Calculated properties

Compound; Space group; Case; Method; Remark; Result
Ti3Al7; #12; -3.6% biaxial strain in the (001) plane, other dimensions held; r²SCAN; -; "average nearest-neighbor distance 2.651 Å; shortest Ti–neighbor distance in the first coordination shell 2.636 Å; longest Ti–X distance (X = first-shell neighbor) 2.843 Å"
Ge3NbO8; #65; on the lattice of Hf3NbO8; GGA-PBEsol; -; "average nearest-neighbor distance 2.155 Å; average nearest-neighbor distance at the 8-coordinate Ge site 2.172 Å"
Ti3Cu; #221; on the lattice of Zr3Cu; r²SCAN; -; "average nearest-neighbor distance 3.042 Å; average nearest-neighbor distance at the 12-coordinate Ti site 3.042 Å"
MnPt5Sb; #123; on the lattice of MnCu5Sb; GGA-PBEsol; -; "average nearest-neighbor distance 2.531 Å; average first-shell bond length around the Pt site 2.608 Å"
HfCu6Sb; #123; on the lattice of HfNi6Sb; r²SCAN; -; "average nearest-neighbor distance 2.606 Å; average nearest-neighbor distance at the 12-coordinate Cu site 2.610 Å"
Au3BiSe4; I-42m; on the lattice of Ag3BiSe4; r²SCAN; -; "average nearest-neighbor distance 2.613 Å; average nearest-neighbor distance at the 4-coordinate Au site 2.586 Å"
Ta3W2Co; #65; on the lattice of Ta3W2Mo; GGA-PBEsol; -; "average nearest-neighbor distance 2.761 Å; average nearest-neighbor distance at the 8-coordinate Co site 2.760 Å"
Hf3Br2Cl4; #156; -2.25% biaxial strain in the (0001) plane, other dimensions held; HSE06+D3; -; "average nearest-neighbor distance 2.594 Å; shortest Br–neighbor distance in the first coordination shell 2.674 Å; longest Br–X distance (X = first-shell neighbor) 2.675 Å"
CoPt6In; #123; +1% biaxial strain in the (001) plane, other dimensions held; GGA-PBEsol; not the ground state; "average nearest-neighbor distance 2.731 Å; shortest Pt–neighbor distance in the first coordination shell 2.711 Å; longest Pt–X distance (X = first-shell neighbor) 2.864 Å"
Co5NiSn6; #65; on the lattice of Co5NiAl6; r²SCAN; -; "average nearest-neighbor distance 2.442 Å; average nearest-neighbor distance at the 8-coordinate Sn site 2.450 Å"
Ag2PtI3Br; #38; on the lattice of K2PtI3Br; r²SCAN; -; "average nearest-neighbor distance 2.650 Å; average nearest-neighbor distance at the 8-coordinate Ag site 3.630 Å"
HfPd4Sn3; #166; on the lattice of HfPd4Al3; r²SCAN; -; "average nearest-neighbor distance 2.672 Å; average first-shell bond length around the Sn site 2.844 Å"
Co5Ni3Fe2; #38; on the lattice of Co5Ni3Pt2; GGA-PBEsol; -; "average nearest-neighbor distance 2.510 Å; average nearest-neighbor distance at the 12-coordinate Fe site 2.537 Å"
ZnAl2GeN4; #6; on the lattice of ZnAl2SnN4; r²SCAN; -; "average nearest-neighbor distance 1.914 Å; average nearest-neighbor distance at the 4-coordinate Ge site 1.928 Å"
η-AuSn4; Ccce; +3% uniaxial strain along [010], other dimensions held; r²SCAN; -; "average nearest-neighbor distance 2.903 Å; shortest Sn–neighbor distance in the first coordination shell 2.903 Å; longest Sn–X distance (X = first-shell neighbor) 3.124 Å"
Ta3PdAu2; P4/mmm; on the lattice of Ta3PdPt2; r²SCAN; -; "average nearest-neighbor distance 2.802 Å; average nearest-neighbor distance at the 12-coordinate Au site 2.851 Å"
PtPdZnGa; #99; on the lattice of PtPdAgGa; r²SCAN; -; "average nearest-neighbor distance 2.718 Å; average nearest-neighbor distance at the 12-coordinate Zn site 2.821 Å"
VRu3; #139; on the lattice of VNi3; r²SCAN; -; "average nearest-neighbor distance 2.469 Å; average nearest-neighbor distance at the 12-coordinate Ru site 2.487 Å"
Ti3CoPt2Si3; #156; +2% biaxial strain in the (0001) plane, other dimensions held; r²SCAN; -; "average nearest-neighbor distance 2.493 Å; shortest Co–neighbor distance in the first coordination shell 2.433 Å; longest Co–X distance (X = first-shell neighbor) 2.742 Å"
Mn15Co; #65; on the lattice of V15Co; GGA-PBEsol; doubtful; "average nearest-neighbor distance 2.501 Å; average nearest-neighbor distance at the 8-coordinate Mn site 2.543 Å"
GeSiO4; P-421m; +1.6% biaxial strain in the (001) plane, other dimensions held; r²SCAN; -; "average nearest-neighbor distance 1.795 Å; shortest O–neighbor distance in the first coordination shell 1.779 Å; longest O–X distance (X = first-shell neighbor) 1.925 Å"
PtCd4; Ccce; -; GGA-PBEsol; -; "average nearest-neighbor distance 2.714 Å; unit-cell parameter a 6.108 Å; b lattice parameter 12.24 Å; cell length c 6.128 Å; average nearest-neighbor distance at the 2-coordinate Cd site 2.718 Å"
IrCo2; #164; +2.4% biaxial strain in the (0001) plane, other dimensions held; GGA-PBEsol; -; "average nearest-neighbor distance 2.506 Å; shortest Ir–neighbor distance in the first coordination shell 2.607 Å; longest Ir–X distance (X = first-shell neighbor) 2.660 Å"
CoMo2Ru3; #187; on the lattice of WMo2Ru3; r²SCAN; -; "average nearest-neighbor distance 2.705 Å; average nearest-neighbor distance at the 12-coordinate Co site 2.715 Å"